{"compound": "AlCo3S4", "space_group": "I-42m, No. 121", "method": "BLYP", "magnetic moment [μB per atom]": 0.83}